First-principles data

rev-vdW-DF2 run on the reaction Ta(N(CH3)2)2(NH)* → Ta(N(CH3)2)(NH)* + N(CH3)2* on N-terminated ε-TaN(10-11) finished: d(Ta–N) at the transition state for the bond being cleaved = 3.48 angstrom, modulus of the imaginary harmonic frequency of the transition structure on a rigid slab = 78 cm⁻¹, net Bader charge on the adsorbate in the activated complex = -0.68 e, ZPE(TS) − ZPE(reactant state) = -0.05 eV
rev-vdW-DF2 run on the reaction Ta(N(CH3)2)* → Ta* + N(CH3)2* on Si-terminated TaSi2(10-12) (remark: the surface itself rearranges) finished: d(Ta–N) at the transition state for the bond being cleaved = 3.13 angstrom, modulus of the imaginary harmonic frequency of the transition structure on a rigid slab = 48 cm⁻¹, net Bader charge on the adsorbate in the activated complex = -0.10 e, ZPE(TS) − ZPE(reactant state) = 0.01 eV